DFT results

r2SCAN predicts that S occupying Ti sites at the (113) twin plane in C54 TiSi₂ (1.4 at./nm² of solute, a < b < c) has a minimum S-Si internuclear distance of 2.41 Å, a minimum S-Ti internuclear distance of 2.47 Å, a Bader-analysis charge state of the sulfur solute (negative = electrons gained) of -1.12 e and a segregation-induced normal expansion of the grain boundary, relative to the undecorated boundary of 0.06 Å.